Computed values

K2TcO2F4 [C2/m] / r²SCAN / potassium 3p occupation number per atom: 6.0 / DOS-weighted average of E − E$_{VBM}$ over occupied K 3p states: -11.29 eV / technetium 4d occupation number per atom: 4.3 / DOS-weighted average of E − E$_{VBM}$ over occupied Tc 4d states: -4.46 eV / oxygen 2p occupation number per atom: 4.7 / DOS-weighted average of E − E$_{VBM}$ over occupied O 2p states: -2.07 eV
La$_2$Pd$_3$Al$_5$ [Ibam, no. 72] / r²SCAN / lanthanum 5d occupation number per atom: 2.2 / band center ε_5d − E$_F$ of occupied La states: -2.20 eV / lanthanum 4f occupation number per atom: 0.1 / band center ε_4f − E$_F$ of occupied La states: -1.75 eV / palladium 4d occupation number per atom: 9.3 / band center ε_4d − E$_F$ of occupied Pd states: -3.64 eV
PtSn$_4$ [Ccce, no. 68] / r²SCAN / platinum 5d occupation number per atom: 9.0 / band center ε_5d − E$_F$ of occupied Pt states: -4.02 eV / tin 5s occupation number per atom: 1.6 / band center ε_5s − E$_F$ of occupied Sn states: -7.05 eV / tin 5p occupation number per atom: 2.4 / band center ε_5p − E$_F$ of occupied Sn states: -3.57 eV
Co2GeSi [P21] / r²SCAN / cobalt 3d occupation number per atom: 8.1 / band center ε_3d − E$_F$ of occupied Co states: -2.03 eV / germanium 4s occupation number per atom: 1.3 / band center ε_4s − E$_F$ of occupied Ge states: -9.88 eV / germanium 4p occupation number per atom: 2.9 / band center ε_4p − E$_F$ of occupied Ge states: -5.23 eV
barium europium mercury telluride (BaEuHgTe₃) [Cmcm] / r²SCAN+rVV10 / barium 5p occupation number per atom: 6.0 / band center ε_5p − E$_F$ of occupied Ba states: -14.57 eV / europium 5d occupation number per atom: 1.5 / europium 4f occupation number per atom: 6.9 / band center ε_4f − E$_F$ of occupied Eu states: -0.19 eV / mercury 5d occupation number per atom: 9.9
LaIr2SnGe [P4/nmm] / r²SCAN / lanthanum 5d occupation number per atom: 2.1 / band center ε_5d − E$_F$ of occupied La states: -2.62 eV / lanthanum 4f occupation number per atom: 0.2 / band center ε_4f − E$_F$ of occupied La states: -1.74 eV / iridium 5d occupation number per atom: 8.1 / band center ε_5d − E$_F$ of occupied Ir states: -2.64 eV
C$_4$H$_4$N$_4$O$_2$Zn [P2$_1$/c, no. 14] / r²SCAN+rVV10 / zinc 3d occupation number per atom: 9.9 / DOS-weighted average of E − E$_{VBM}$ over occupied Zn 3d states: -4.15 eV / carbon 2p occupation number per atom: 2.6 / DOS-weighted average of E − E$_{VBM}$ over occupied C 2p states: -4.73 eV / oxygen 2p occupation number per atom: 4.8 / DOS-weighted average of E − E$_{VBM}$ over occupied O 2p states: -3.09 eV
Ba$_3$Cu$_3$Sc$_4$O$_{12}$ [I4/mcm, no. 140] / r²SCAN+U / barium 5p occupation number per atom: 5.9 / DOS-weighted average of E − E$_{VBM}$ over occupied Ba 5p states: -11.42 eV / copper 3d occupation number per atom: 9.3 / DOS-weighted average of E − E$_{VBM}$ over occupied Cu 3d states: -4.06 eV / scandium 3d occupation number per atom: 1.3 / DOS-weighted average of E − E$_{VBM}$ over occupied Sc 3d states: -2.80 eV
ordered Cs$_{0.25}$Li$_{0.75}$I [Pm, no. 6] / r²SCAN+rVV10 / cesium 5p occupation number per atom: 6.0 / DOS-weighted average of E − E$_{VBM}$ over occupied Cs 5p states: -7.33 eV / iodine 5p occupation number per atom: 5.7 / DOS-weighted average of E − E$_{VBM}$ over occupied I 5p states: -1.12 eV
Cs$_2$PdPt$_3$O$_6$ [R$\bar{3}$m, no. 166] / r²SCAN / cesium 5p occupation number per atom: 5.9 / DOS-weighted average of E − E$_{VBM}$ over occupied Cs 5p states: -9.45 eV / palladium 4d occupation number per atom: 8.0 / DOS-weighted average of E − E$_{VBM}$ over occupied Pd 4d states: -4.71 eV / platinum 5d occupation number per atom: 8.3 / DOS-weighted average of E − E$_{VBM}$ over occupied Pt 5d states: -2.74 eV
NaLiSnSe$_2$ [C2/m, no. 12] / r²SCAN+rVV10 / tin 5s occupation number per atom: 1.8 / DOS-weighted average of E − E$_{VBM}$ over occupied Sn 5s states: -5.53 eV / tin 5p occupation number per atom: 1.9 / selenium 4p occupation number per atom: 4.9 / DOS-weighted average of E − E$_{VBM}$ over occupied Se 4p states: -1.91 eV
Y4Ga3Al [Pmm2] / r²SCAN / aluminum 3p occupation number per atom: 2.4 / band center ε_3p − E$_F$ of occupied Al states: -1.77 eV